Computed values

Task: estimate the mBEEF result for a (100) slab of Ta<sub>8</sub>W [I4/mmm, tetragonal] (thickness t = 19.6 Å) (remark: doubtful: it includes the strain energy of another functional's geometry).
Answer: E<sub>surf</sub> 2.54 J/m2

Q: What does DFT (LDA) give for ZnPbTi<sub>4</sub>N<sub>2</sub> [P-6m2, hexagonal]?
A: The mean density of states in a window of roughly ±0.4 eV centred on E<sub>F</sub> is 0.587 states/eV per atom.